Calculated properties

RPBE on r2SCAN geometries predicts that interstitial Cu (Cu_i) in CW (P-6m2) (remark: not checked against measurements) has a solution energy (against bulk Cu) of 6.44 eV. rev-vdW-DF2 on r2SCAN+rVV10 geometries gives one Ar atom in amorphous Si46N32C26H28 (SiCN:H, [H] = 21 at.%) (most stable site in a single supercell, center 2.22 Å from the nearest unperturbed host atom, shortest guest–host distance d(Ar–H) = 2.26 Å) (remark: not checked against measurements; the glass is a bond-switching model) a solution energy (from the free gas, negative if bound) of 0.19 eV. optB86b-vdW on r2SCAN geometries gives interstitial Ti (Ti_i) in CW2 (P-31m) (remark: not checked against measurements) a solution energy (against bulk Ti) of 3.91 eV. RPBE on r2SCAN geometries gives a Li-on-Al substitution (Li_Al) in AlRu (Pm-3m) (rich conditions defined by equilibrium with the elemental solids or by vacancy formation energies falling to zero, other intermetallic or compound phases disregarded) (remark: not checked against measurements) a solution energy (Ru-rich, Li from bulk Li) of 1.12 eV and a solution energy (Al-rich, Li from bulk Li) of 2.39 eV. PBEsol on r2SCAN geometries gives Cu_i in amorphous GeO2 (net charge -1, Fermi energy at midgap, cell average over ground-state sites) (remark: not checked against measurements; a learned potential made the glass) a solution energy (against bulk Cu) of 2.62 eV and a solution energy (against a free Cu atom) of -1.45 eV. rev-vdW-DF2 on r2SCAN+rVV10 geometries gives one NH3 molecule in amorphous SiBCN containing 8 atomic percent hydrogen (modeled as Si28B24N54C8H10) (most stable site in a single supercell, center 2.24 Å from the nearest unperturbed host atom, shortest guest–host distance d(N–Si) = 2.05 Å) (remark: not checked against measurements; the glass is a bond-switching model; for the intact gas, which may also react with the glass) a solution energy (from the free gas, negative if bound) of -1.32 eV. r2SCAN on r2SCAN+rVV10 geometries gives one CO2 molecule in standard-density a-SiO2 network prepared by the bond-switch technique (most stable site in a single supercell, center 2.85 Å from the nearest unperturbed host atom, shortest guest–host distance d(C–O) = 2.87 Å) (remark: not checked against measurements; the glass is a bond-switching model) a solution energy (from the free gas, negative if bound) of -0.17 eV. rev-vdW-DF2 on r2SCAN+rVV10 geometries gives one HCl molecule in hydrogenated amorphous silicon carbonitride (SiCN:H) with 39% H (modelled as Si36N22C28H54) (at one cell's lowest site, centred 2.37 Å from the nearest atom of the undisturbed glass, closest contact H to N 2.00 Å) (remark: not checked against measurements; the glass is a bond-switching model; for the intact gas, which may also react with the glass) a solution energy (from the free gas, negative if bound) of -0.34 eV.